DFT results

Compound & Space group & Theory & Remark & Result \\
\hline
B$_{2}$Al$_{2}$NP$_{3}$ & C2, monoclinic & mBJ & - & hole effective mass m$_{h}$* harmonically averaged over directions 0.389 mₑ \\
LaNaSe$_{2}$ & P$\bar{3}$m1, trigonal & LDA & - & hole effective mass m$_{h}$* harmonically averaged over directions 0.588 mₑ \\
YCs$_{2}$SbTe$_{4}$ & P2/m, monoclinic & GGA-PBEsol & - & hole effective mass m$_{h}$* harmonically averaged over directions 0.332 mₑ; VRH shear modulus G 16.22 GPa; modulus of elasticity (Hill average) 41.01 GPa; Poisson's ratio from the Hill-averaged bulk and shear moduli 0.264; longitudinal wave velocity of the polycrystalline aggregate 3.068 km s⁻¹ \\
SrCaNCl & R-3m & MGGAC & doubtful & hole effective mass m$_{h}$* harmonically averaged over directions 2.870 mₑ \\